{"compound": "Pt4Pb7Sb", "space_group": "R3", "method": "PET-MAD-S 1.6 (machine-learned potential)", "C44 [GPa]": 12.63}
{"compound": "SnPbGe2", "space_group": "P-4m2", "method": "RPBE", "C44 [GPa]": 27.63, "Poisson's ratio (Voigt–Reuss–Hill average)": 0.251, "longitudinal wave speed c_L in a polycrystal [km/s]": 3.334, "polycrystalline transverse sound velocity [km/s]": 1.923, "Θ_D (elastic) [K]": 197.2}
{"compound": "Li4SrSe2I2", "space_group": "P4/mmm", "method": "PET-OMAD-S (machine-learned potential)", "C44 [GPa]": 7.87}
{"compound": "CoCuAl2", "space_group": "R3m", "method": "EAM (force field)", "remark": "doubtful: it relaxed to a cell whose proportions differ from the given one's by over 8%", "C44 [GPa]": 34.28, "Poisson's ratio (Voigt–Reuss–Hill average)": 0.325, "longitudinal wave speed c_L in a polycrystal [km/s]": 5.069, "polycrystalline transverse sound velocity [km/s]": 2.580, "Θ_D (elastic) [K]": 357.0}
{"compound": "Co2CuAl2", "space_group": "R-3m", "method": "PET-OMat-S (machine-learned potential)", "C44 [GPa]": 69.13, "Poisson's ratio (Voigt–Reuss–Hill average)": 0.315, "longitudinal wave speed c_L in a polycrystal [km/s]": 5.751, "polycrystalline transverse sound velocity [km/s]": 2.991, "Θ_D (elastic) [K]": 427.6}
{"compound": "sc As", "method": "PBE", "C44 [GPa]": 24.23}
{"compound": "Au", "method": "PBEsol", "C44 [GPa]": 37.95, "Poisson's ratio (Voigt–Reuss–Hill average)": 0.430, "longitudinal wave speed c_L in a polycrystal [km/s]": 3.318, "polycrystalline transverse sound velocity [km/s]": 1.161, "Θ_D (elastic) [K]": 152.1, "measured": "C44 42 GPa (cubic, single crystal, 296.5 K), Poisson's ratio 0.44 (fcc), longitudinal speed of sound 3240 m/s (293 K, hard-drawn), transverse speed of sound 1200 m/s, or 1.2 km/s (293 K, hard-drawn), Debye temperature 175 K (from electrical resistivity)"}
{"compound": "CrNbN2", "space_group": "P-6m2", "method": "MACE-MPA-0 (machine-learned potential)", "C44 [GPa]": 92.63, "Poisson's ratio (Voigt–Reuss–Hill average)": 0.291, "longitudinal wave speed c_L in a polycrystal [km/s]": 7.867, "polycrystalline transverse sound velocity [km/s]": 4.271, "Θ_D (elastic) [K]": 661.9}